Relaxed structures from a DFT study of a free-standing (111) film of 2 cation layers cut from polar orthorhombic (Pca21) ZrO2; polar axis c, with 4 × (O replaced by 2 F) on each face per 46 Å² cell, faces named by its polarization as cut

They can include metastable forms, forms that only their symmetry keeps from distorting, and reference structures, such as a clean host or a free molecule. Many lattices were held, and may come from another functional. Learned potentials proposed many of the starting structures, and made any amorphous part.

A film (16 F, 8 O and 8 Zr atoms), relaxed in r2SCAN+rVV10:
32
Lattice="7.1749 0 0 3.5716 6.3778 0 0 0 22.2" pbc="T T F"
F 3.427 4.511 7.021
F 5.863 1.767 7.556
F 8.299 3.062 7.987
F 5.768 4.547 8.015
F 0.785 0.33 8.4
O 8.791 5.614 8.477
F 3.69 2.52 8.634
Zr 3.522 4.76 8.886
Zr 5.335 1.084 9.246
Zr 7.274 4.558 9.306
Zr 1.857 1.762 9.427
O 3.288 0.265 9.762
F 6.906 2.49 9.852
O 2.106 3.673 10.197
F 5.032 4.504 10.286
O 6.582 0.01 10.519
F 4.518 1.941 11.014
O 7.317 4.734 11.356
O 1.712 1.477 11.458
Zr 3.422 0.293 12.021
F 6.612 2.257 12.407
Zr 8.795 3.598 12.38
Zr 0.123 0.164 12.524
O 3.473 4.342 12.662
F 8.794 5.946 12.834
O 5.514 5.754 12.997
F 4.207 1.764 13.366
Zr 5.291 3.636 13.355
F 1.782 2.276 13.793
F 7.297 4.129 13.827
F 6.915 0.544 14.351
F 4.954 3.68 15.179

A film (16 F, 8 O and 8 Zr atoms), relaxed in r2SCAN+rVV10:
32
Lattice="7.1749 0 0 3.5716 6.3778 0 0 0 22.1" pbc="T T F"
F 3.368 4.633 7.005
F 5.741 1.552 7.394
F 8.392 3.17 7.881
F 5.702 4.471 8
F 0.837 0.31 8.317
F 8.729 5.632 8.358
F 3.718 2.57 8.604
Zr 3.571 4.765 8.871
Zr 5.425 1.234 9.238
Zr 1.806 1.811 9.348
Zr 7.207 4.461 9.339
O 3.315 0.268 9.746
O 6.941 2.476 9.708
O 2.1 3.741 10.125
F 5.061 4.519 10.275
O 10.118 6.305 10.381
F 4.507 2.022 10.976
O 1.698 1.506 11.395
O 7.282 4.698 11.357
Zr 3.411 0.321 11.928
Zr 8.781 3.587 12.338
F 6.588 2.221 12.392
Zr 0.119 0.168 12.47
O 3.453 4.358 12.601
F 8.79 5.997 12.726
O 5.505 5.768 12.916
F 4.165 1.791 13.3
Zr 5.286 3.655 13.273
F 1.738 2.254 13.745
F 7.296 4.132 13.788
F 6.938 0.444 14.311
F 4.944 3.701 15.095

A film (16 F, 8 O and 8 Zr atoms), relaxed in r2SCAN+rVV10:
32
Lattice="7.1749 0 0 3.5716 6.3778 0 0 0 21.9" pbc="T T F"
F 3.287 4.551 7.021
F 5.678 1.578 7.449
F 8.308 3.161 7.841
F 5.683 4.531 7.822
F 0.872 0.332 8.235
F 8.667 5.687 8.396
F 3.653 2.512 8.654
Zr 3.623 4.8 8.863
Zr 7.11 4.414 9.211
Zr 5.359 1.245 9.282
Zr 1.728 1.839 9.367
F 3.18 0.255 9.459
O 6.92 2.438 9.639
O 9.243 3.801 10.037
O 5.096 4.303 10.197
O 10.193 6.362 10.303
F 4.387 1.827 11.167
O 7.259 4.687 11.22
O 1.763 1.649 11.428
F 6.666 2.248 12.106
Zr 8.799 3.729 12.137
Zr 5.494 3.988 12.228
Zr 7.304 0.269 12.347
O 3.454 4.545 12.368
F 8.728 6.209 12.657
O 5.549 5.923 12.854
Zr 3.45 0.945 13.108
F 4.728 2.573 13.584
F 7.289 4.07 13.558
F 2.184 2.453 13.745
F 7.042 0.707 14.179
F 3.659 0.411 14.879

A film (16 F, 8 O and 8 Zr atoms), relaxed in r2SCAN+rVV10:
32
Lattice="7.1749 0 0 3.5716 6.3778 0 0 0 21.8" pbc="T T F"
F 3.34 4.392 6.982
F 5.642 1.677 7.432
F 2.5 0.998 7.686
F 8.124 3.245 8.029
F 5.635 4.673 8.208
F 8.743 5.636 8.45
Zr 3.547 4.735 8.803
O 0.222 0.328 9.029
F 3.883 2.67 9.031
Zr 5.446 1.271 9.26
Zr 1.688 1.718 9.266
Zr 7.201 4.56 9.531
O 3.502 0.326 10.017
O 6.678 2.666 9.987
O 9.186 3.816 10.189
F 4.965 4.682 10.534
F 5.922 0.195 11.131
O 1.6 1.403 11.388
F 4.351 2.337 11.57
O 7.257 4.735 11.68
Zr 3.373 0.429 12.127
Zr 8.756 3.347 12.32
F 3.314 4.614 12.521
Zr 5.457 3.826 12.622
O 6.931 2.423 12.84
Zr 7.166 0.431 12.954
O 5.427 5.843 13.05
F 5.015 0.435 13.364
F 2.732 2 13.478
F 8.418 4.239 13.996
F 4.918 3.465 14.379
F 7.194 0.391 14.818
